| formula | case | theory | remark | calculated mean energy of the Ru d level in the gap (above the valence band edge) [eV] | calculated bottom of the Ru d level in the gap (above the valence band edge) [eV] | calculated top of the Ru d level in the gap (above the valence band edge) [eV] | filling of the Ru d level in the gap [%] | share on Ru of the Ru d level in the gap [%] |
|---|---|---|---|---|---|---|---|---|
| 2H-WS2 (P63/mmc) with Ru on 4.17% of the W sites (7.7×10²⁰ cm⁻³) | bulk layered crystal, periodic array of neutral dopants, at the undoped r2SCAN+rVV10 lattice, site symmetry mm2, no spin-orbit coupling | TASK on r2SCAN+rVV10 geometries | not checked against measurements; another form is close in energy, and other methods may prefer it; the valence band edge is ill-defined | 1.23 | 1.02 | 1.34 | 0.0 | 35 |